Calculations on the Cd₂SeTe(11-20) surface in P3m1, #156 (9.1 Å film) with PBE0@PBE yield an EA of 3.63 eV. Calculations on a (110) surface slab of InBi (indium bismuthide) (about 10 Å thick) with PBE yield an EA of 3.98 eV. With PBE, we obtain for the Cd₂PI(11-20) surface in R3m, #160 (4.3 Å film) an EA of 3.39 eV. Calculations on the (11-20) surface of ScZnInO4 in R3m (8.5 Å film) with PBEsol yield an EA of 3.50 eV.